According to r²SCAN, LiCa2Rh3 (R-3m) has a net magnetization of 0.12 T and a spin polarisation at the Fermi level of -50 %.